a-InGaO (In:Ga = 2:1), O atom (bonded to 3 In and 1 Ga at 2.08 to 2.22 Å), quenched structure 6, no defects | r2SCAN (remark: such values missed their lab check; a learned potential made the glass) | electric quadrupole coupling constant C_Q of the O-17 nucleus 1.23 MHz | asymmetry ηQ of the quadrupole coupling tensor 0.58